[DFT (r2SCAN)] β-trisilicon tetranitride, substitutional rhenium on the silicon site (Re_Si), spin-polarized, total moment 0 μB at charge state -1 and 1 μB at charge state -2, not the lowest-energy structure but a metastable one at charge state -1 (remark: one charge is never the lowest (negative U); this method missed its lab check): double acceptor level (−1/−2) above Ev = 2.10 eV, double acceptor level (−1/−2) below Ec = 2.89 eV
[scalar-relativistic r²SCAN] an isolated pair of neutral F and Rh atoms, lowest electronic state found, classical scattering by the repulsive part of the potential, by centre-of-mass energy (remark: not checked against measurements): σMT(E = 100 eV) = 2.77 Å², σMT(E = 300 eV) = 1.67 Å², σMT(E = 1000 eV) = 0.869 Å², σMT(E = 3000 eV) = 0.404 Å²
[RPBE//r²SCAN+rVV10] clean GaN(0001) with a 2×2 Ga-adatom reconstruction, neutral As atom on N's site, in-plane supercell area 1.05 nm² (remark: r2SCAN+rVV10 missed its lab check; includes a rearrangement of the surface): E_seg, 6th → 4th layer (negative if favorable) = -0.51 eV
[r²SCAN+rVV10] AlMe2Cl adsorbed on amorphous SiO2 with 4.1 Si-CH3 per nm², molecular adsorption, coverage 0.69 nm⁻² (remark: one small patch, and a learned potential made the glass): total Bader charge summed over the adsorbate atoms, net of nuclear charge = 0.02 e, adsorption-induced vacuum level shift = 0.81 eV
[HSE06 ΔSCF on r²SCAN+rVV10 geometries] amorphous InGaZnO4 with a surface OH density of 6.9 nm⁻², surface Zn atom (bonded to 4 O; 2.6 Å below the adsorbate-free surface's top heavy atom) beside the adsorbed product of the step O-H* + O-HfCl3* → (O)2HfCl2* + HCl (earlier: HfCl4 binds at O-H and loses Cl as HCl), surface concentration Γ = 0.86 nm⁻² (remark: its lab check passed, but had no case like this; one small patch, and a learned potential made the glass; the surface is metastable, as it has a lower form; the product may have lower forms): XPS chemical shift of Zn 2p3/2 from the substrate component = 0.20 eV
[r²SCAN+rVV10] single Ru adatom on the Cu(111) surface alloy with 25 at.% Al in the outermost layer (remark: functionals disagree on its spin; the added element's arrangement is assumed): shortest interatomic distance to Al at the top of the lowest hopping barrier = 2.36 Å, height above the topmost atom of the clean surface at the saddle point of the lowest-barrier hop = 1.72 Å, q_Bader at the saddle point of the easiest hop = -0.50 e, adatom local spin magnetic moment, magnitude, by Hirshfeld analysis at the saddle of the minimum-barrier hop = 2.02 Bohr magnetons
[DFT (r2SCAN)] N on O's site in amorphous In-Ga-Zn oxide (In:Ga:Zn = 1:4:1), at an O site originally bonded to Ga at 1.85 Å, Ga at 1.90 Å, Ga at 2.13 Å, Zn at 2.20 Å (remark: a learned potential made the glass; not checked against measurements, and a related check on crystals missed; the RPA puts such levels lower in energy; one site in one model; includes a lasting rearrangement of the glass): transition level (+1/−1) below Ec = 0.68 eV
[hybrid DFT (HSE06)] Ti substitutional at the S site of freestanding single-layer 1T-SnS2 (remark: the same atoms are lower as another defect; an unsure charge correction; such values missed their lab check): double donor level (+2/+1) above Ev = 0.73 eV, double donor level (+2/+1) below Ec = 1.79 eV, ε(+2/+1) − E_vac = -6.71 eV